Simulation summary

vitreous InGaZnO₄, reaction Ga-O + H2 → Ga-H + H-O of one molecule with one Ga-O bond, at one 1.86 Å bond picked as typical, with the attacked Ga bonded to 4 O, and the leaving O to 2 Ga, 1 Zn and 1 In at angles of 83°, 98° and 116° to the bond by r2SCAN+rVV10 (remark: this method missed its lab check on reaction energies; a learned potential made the glass; other bonds change too; the search is unsure in glasses with a metal; reducing the cations instead may be far more favourable; the attacked bond doesn't fully break) -> energy of reaction from the separated gas molecule and glass, negative when energetically favored 0.60 eV
SiO₂(101) (α-cristobalite, 4.9 single silanols/nm²), band of the antisymmetric C-H stretch of CH3 bonded to Si (2 modes per cell) at the reacting site after the step O-H* + SiMe2(NMe2)2 → O-SiMe(NMe2)2* + CH4, 1.6 nm² cell by r2SCAN+rVV10 (remark: the product may have lower forms) -> ⟨d⟩ of the stretching bonds 1.095 angstrom, Cartesian force constant of the bonded pair projected onto the bond axis 30.0 eV/Å²
TaCl₅ on Ru(0001) with every fcc hollow filled by H, coverage 0.99 per nm², intact by r2SCAN+rVV10 -> distortion energy of the surface on adsorption 0.00 eV, adsorbate contribution to the deformation energy 0.10 eV, interaction energy (E_int) of the distorted fragments, adsorbate and surface -0.69 eV, change in nonlocal dispersion energy on adsorption -0.53 eV, change in zero-point energy upon adsorption 0.01 eV, highest adsorbate harmonic frequency 426 cm^-1
amorphous HfO2 with 6.7 F per nm², reaction Hf* + 4 F* + 4 Hacac(g) → Hf vacancy + Hf(acac)4(g) + 4 HF(g) at a top Hf atom (originally bonded to 5 F and 1 O), 1.19 nm² cell by HSE06-D3(BJ)//r2SCAN+rVV10 (remark: r2SCAN+rVV10 missed its lab check on which materials etch; one patch of a glass that a learned potential made; the surface is metastable, as it has a lower form) -> energy change of the overall reaction per etched atom 4.04 eV